formula & space group & case & theory & remark & result \\
\hline
(-111) crystal plane of beta-phase ZrF4, as a surface & - & ligand transfer F* + Al(C2H5)3 → C2H5* + AlF(C2H5)2, which hands C2H5 to a top Zr atom (originally bonded to 6 F), 1.80 nm² cell & HSE06-D3(BJ)//r2SCAN+rVV10 & not checked against measurements & adsorption energy before reaction (negative if bound) -1.00 eV; reaction energy (from the separated reactants to the separated products) 0.14 eV; reaction energy (from the separated reactants to the adsorbed products, before desorption) -0.82 eV; desorption energy of the gaseous product 0.96 eV \\
zinc-blende Si0.5Ge0.5 & - & interstitial vanadium diffusion, an ordered alloy, path: the lowest for long-range travel, charge 0 & DFT-r2SCAN & a change of spin could lower the barrier; not checked against measurements & migration barrier 1.33 eV; migration volume (positive if pressure raises the barrier) 12.4 Å³; slope of the migration barrier with tensile biaxial strain in the (001) plane (minimum over orientations) -99 meV/%; slope of the migration barrier with tensile biaxial strain in the (001) plane (maximum over orientations) -69 meV/%; slope of the migration barrier with tensile strain under uniaxial stress along [110] (minimum over orientations) -64 meV/%; slope of the migration barrier with tensile strain under uniaxial stress along [110] (maximum over orientations) -8 meV/% \\
a-In–Ga–Zn–O with cation ratio In:Ga:Zn = 1:2:1 & - & O atom (bonded to 1 In and 2 Ga; 3.35 Å from the defect) at an O vacancy (charge 0; the missing O was bonded to 2 Ga and 2 Zn; nearest metals Ga at 1.3 Å, Zn at 1.8 Å, Zn at 2.0 Å, Ga at 2.4 Å and Ga at 3.2 Å) & DFT-r2SCAN & such values missed their lab check; a learned potential made the glass; includes a lasting rearrangement of the glass; the sign means little, as η is near 1 & quadrupole coupling C_Q of ¹⁷O 3.31 MHz; field-gradient asymmetry η 1 \\
zinc-blende GaAs & F-43m & Au substituting for Ga (AuGa), charge +1, spin 3/2, about C3v symmetry, nucleus: As with 3 Ga at 2.46 to 2.47 Å and 1 Au at 2.53 Å, 2.53 Å from the atom with the most spin & PBEsol on HSE06 geometries & the ground state is unsure; not a gapped ground state in this method; the isotropic part lacks core polarization; in a test radical the isotropic part was over 25% off the all-electron value & isotropic ⁷⁵As hyperfine coupling a 38.8 MHz; axial ⁷⁵As hyperfine coupling b (A∥ = a + 2b) 26.0 MHz \\
clean CoSi2(111) surface with Si–Co–Si trilayer termination & - & Cl atom (bonded to W; Cl-W 2.30 Å) of intact adsorbed WCl5, coverage 0.91 per nm² & r2SCAN ΔSCF on r2SCAN+rVV10 geometries & not checked against measurements; may be in another magnetic state; at best metastable, as a reacted form is lower & core-level Cl 2p3/2 binding-energy shift (relative to Cl bonded to H in gaseous HCl, after adding the adsorbate-free surface's work function) -4.45 eV; initial-state part of the Cl 2p3/2 shift (relative to Cl bonded to H in gaseous HCl, after adding the adsorbate-free surface's work function) 0.32 eV; final-state (screening) part of the Cl 2p3/2 shift (relative to Cl bonded to H in gaseous HCl, after adding the adsorbate-free surface's work function) -4.77 eV \\
gaseous CMe & - & name: methylcarbon & G0W0@ωB97X-D3(BJ)//ωB97X-D3(BJ) & not checked against measurements & binding energy of occupied level 7 (counted from the highest, with levels of like energy grouped) 18.8 eV; binding energy of occupied level 8 (counted from the highest, with levels of like energy grouped) 25.3 eV \\
ligand-exchange pathway from W(CH3)6 + AlH3 to WH(CH3)5 + AlH2(CH3) in the gas phase & - & - & transition-state theory with Eckart tunneling on ωB97M-V//ωB97X-D3(BJ) (ωB97X-V for some structures) & not checked against measurements; overstated, as the saddle lies below the reactants & log10 of the reaction probability per collision (100 °C, high-pressure limit) -1.9; log10 of the reaction probability per collision (200 °C, high-pressure limit) -2.4; log10 of the reaction probability per collision (300 °C, high-pressure limit) -2.7; log10 of the reaction probability per collision (400 °C, high-pressure limit) -2.9 \\
a-Ga2O3 & - & O atom (bonded to 3 Ga; 2.64 Å from the defect) at an O vacancy (charge 0; the missing O was bonded to 3 Ga; nearest metals Ga at 1.5 Å, Ga at 1.6 Å, Ga at 2.1 Å, Ga at 3.2 Å and Ga at 3.4 Å) & DFT-r2SCAN & such values missed their lab check; a learned potential made the glass & quadrupole coupling C_Q of ¹⁷O 7.10 MHz; field-gradient asymmetry η 0.14 \\
initially bare 4H-SiC(11-20), after adsorbing 3.7 H per nm² & - & removal of one surface atom as SiH(g), 1.07 nm² cell & r2SCAN+rVV10 & not checked against measurements; an upper bound & removal energy (at the easiest site found, with any ligands taken from the surface) 9.60 eV \\
interstitial Ga near the interface in model 2 of a-SiO2 on a-InGaZnO4 & - & 0.9 Å into the amorphous InGaZnO4 from interface 2, bonded to 5 O at charge +3, bonded to 3 O + 1 Si at charge +1, Fermi level at the VBM of amorphous InGaZnO4, against α-Ga & HISS & one site in one model; not converged with the cell's size; its depth differs with its charge; a hybrid's energy for a metal is a doubtful reference; not checked against measurements & formation energy (charge +2) -4.03 eV \\
ZnSnO3 (amorphous) & - & reaction Sn-O + H2 → Sn-H + H-O of one molecule with one Sn-O bond, at one 2 Å bond picked as typical, with the attacked Sn bonded to 5 O, and the leaving O to 2 Sn and 1 Zn at angles of 126° and 132° to the bond & r2SCAN on r2SCAN+rVV10 geometries & the same calculation in r2SCAN+rVV10 missed its lab check on reaction energies; a learned potential made the glass; the search is unsure in glasses with a metal; reducing the cations instead may be far more favourable; the attacked bond doesn't fully break & reaction energy (from the free gas and the empty glass, negative if favourable) 1.11 eV \\
free-standing wurtzite (P6_3mc) GaN(10-10) slab with 6 cation layers & - & 2×1 cell, bare & one-shot HSE06 on r2SCAN+rVV10 orbitals and geometries & not checked against measurements & surface energy (mean of both faces) 1.79 J/m2; energy relative to the bulk wurtzite (P63mc) phase 307.9 meV per cation \\